Q: What does rSCAN give for the sodium iridium telluride NaIrTe₂ (space group P3̄m1)?
A: The me* is 0.26 m_e.

Task: estimate the PET-MAD-S 1.6 (machine-learned potential) result for VSiC₂ (space group R3m).
Answer: C44 81.59 GPa, Poisson's ratio from the Hill-averaged bulk and shear moduli 0.295, longitudinal acoustic velocity (polycrystalline average) 9.591 km/s, polycrystalline shear wave velocity 5.170 km/s and ΘD (elastic) 775.3 K

Task: estimate the HSE06 result for TiSiO4 (space group P2/c).
Answer: theoretical Eg 3.92 eV

Q: What does PBEsol give for La₆AsPSe₄ (space group C2/m)?
A: The lowest zone-center optical phonon frequency (negative if imaginary) is 78.73 1/cm.